RhTiHf₂ in P4/mmm; r2SCAN meta-GGA; E_form -0.47 eV/atom
SnIn₃Au₂ in P4̄m2; r2SCAN meta-GGA; E_form -0.26 eV/atom
CuRh2Zn in I-4m2; SevenNet-0 (machine-learned potential); E_form -0.14 eV/atom
Al₉WTi₂ in Fmmm; PET-OMat-S (machine-learned potential); E_form -0.33 eV/atom
Al₄NAs₂P in R3m; DFT (PBEsol); E_form -0.44 eV/atom
HgZnCuBSe₄ in I4̄; DFT (PBEsol); E_form -0.27 eV/atom
Al₃GaN₃As in R3m; DFT (PBEsol); E_form -0.71 eV/atom
TlSbBr₆ in C2/m; r2SCAN meta-GGA; E_form -0.74 eV/atom
ordered HfGa₀.₅Al₀.₅ in Fm3̄m; HSE06 hybrid DFT; E_form -0.21 eV/atom
P₂Te in P2₁/m; r2SCAN+D3(BJ); E_form 0.11 eV/atom
CdBaOS in P6₃mc; DFT (PBEsol); E_form -1.73 eV/atom
Zr4PtGe in I422; r2SCAN meta-GGA; E_form -0.77 eV/atom
Sn2TaSe4Te2 in P3m1; BEEF-vdW; E_form -0.30 eV/atom
SnHf₂ in I4/mcm; DFT (PBEsol); E_form -0.35 eV/atom
magnesium fluorotitanate in C2/m; HSE06 hybrid DFT (remark: doubtful: it includes the strain energy of another functional's geometry); E_form -3.67 eV/atom
Ag₂MgSiSe₂S₂ in Pc; r2SCAN meta-GGA; E_form -0.71 eV/atom
YMn2Ga2C in P4/mmm; r2SCAN+rVV10 (remark: doubtful: it includes the strain energy of another functional's geometry); E_form -0.46 eV/atom
sodium indate in R3m; HSE06 hybrid DFT; E_form -1.66 eV/atom
Pb2Hg2Zn3Te7 in R3m; DFT-LDA (remark: doubtful: it includes the strain energy of another functional's geometry); E_form -0.08 eV/atom
ZrIn₂MgN₄ in I4̄2m; HSE06 hybrid DFT; E_form -0.60 eV/atom
Sn₃TaS₄Se₄ in P3m1; HSE06+D3(BJ); E_form -0.61 eV/atom
CdZn3Se4 in Pmm2; DFT (PBEsol); E_form -0.63 eV/atom
SnZr₂S₆ in C2/m; DFT-LDA; E_form -1.25 eV/atom
HfTiV4Mn6 in I4/mmm; r2SCAN meta-GGA (remark: doubtful); E_form -0.19 eV/atom
Cd2Zn4S5Se in R3m; vdW-DF-cx; E_form -0.78 eV/atom
ordered YZn₂Al₁.₅Ga₀.₅ in C222; r2SCAN+rVV10; E_form -0.48 eV/atom
ZnSb₂Se in R3m; r2SCAN+D3(BJ); E_form -0.29 eV/atom
Sc2MoB6 in P6/mmm; HSE06 hybrid DFT (remark: doubtful: it includes the strain energy of another functional's geometry); E_form -0.86 eV/atom
Ga2AlP3 in C222; r2SCAN meta-GGA; E_form -0.60 eV/atom
Rh₂Ru in Immm; HSE06 hybrid DFT (remark: doubtful: it includes the strain energy of another functional's geometry); E_form 0.01 eV/atom
TaAu₃SSe₃ in R3m; rSCAN (remark: doubtful: it includes the strain energy of another functional's geometry); E_form -0.38 eV/atom
InPt₂Y₂ in Immm; SCAN+rVV10; E_form -1.27 eV/atom